{"formula": "amorphous In-Ga oxide (In:Ga = 2:1)", "case": "In atom (bonded to 5 O at 2.04 to 2.24 Å), defect-free, quenched sample 3", "xc": "LAK on r2SCAN geometries", "remark": "such values missed their lab check, which had only other elements; a learned potential made the glass", "C_Q(¹¹⁵In) [MHz]": -162}
{"formula": "amorphous In-Ga oxide (In:Ga = 3:1)", "case": "In atom (bonded to 5 O at 2.07 to 2.28 Å), defect-free, quenched sample 6", "xc": "r2SCAN with semicore states", "remark": "such values missed their lab check, which had only other elements; a learned potential made the glass", "C_Q(¹¹⁵In) [MHz]": -284}
{"formula": "amorphous In-Zn oxide (In:Zn = 2:1)", "case": "In atom (bonded to 6 O at 2.05 to 2.48 Å), defect-free, quenched sample 3", "xc": "LAK on r2SCAN geometries", "remark": "such values missed their lab check, which had only other elements; a learned potential made the glass", "C_Q(¹¹⁵In) [MHz]": -278}
{"formula": "amorphous In-Zn oxide (In:Zn = 5:1)", "case": "In atom (bonded to 6 O; to 7 O without the defect; 3.69 Å from the defect) at an O vacancy holding one H (charge +1; as H on metal; the missing O was bonded to 1 In and 2 Zn; nearest metals Zn at 1.8 Å, Zn at 1.9 Å, In at 2.0 Å, In at 3.2 Å and In at 3.7 Å)", "xc": "HSE06 on r2SCAN geometries", "remark": "such values missed their lab check, which had only other elements; a learned potential made the glass; the sign means little, as η is near 1", "C_Q(¹¹⁵In) [MHz]": -257}
{"formula": "amorphous In2O3", "case": "In atom (neighbours O at 2.09, 2.13, 2.15, 2.28, 2.31 and 2.35 Å; nearest metal In at 3.16 Å; 2.55 Å from the defect) at interstitial H (charge +1; as a hydroxyl; nearest metals In at 2.6 Å, In at 2.6 Å, In at 2.6 Å, In at 2.7 Å and In at 2.8 Å)", "xc": "LAK on r2SCAN geometries", "remark": "such values missed their lab check, which had only other elements; a learned potential made the glass", "C_Q(¹¹⁵In) [MHz]": -183, "electric field gradient asymmetry parameter": 0.80}